Calculated properties

Ca2Mg3In2 in C2/m, No. 12 by DFT-r2SCAN → modulus of the indium nuclear quadrupole coupling e²Qq/h 202 MHz, highest In NQR frequency 33.4 MHz
Ca5Zn6 in Cmmm, No. 65 by DFT-r2SCAN → CIELAB lightness L* 88, color coordinate a* 1, colour coordinate b* 3, C* (CIELAB color) 3
MnPo2O6 in P21/c, No. 14 by r²SCAN+U → energy above the convex hull 29 meV/atom, theoretical density 7.53 g/cm^3, formation energy with SOC -1.244 eV per atom
BaAgBi in P63/mmc by DFT-HSE06 → computed band gap including spin-orbit coupling 0.00 eV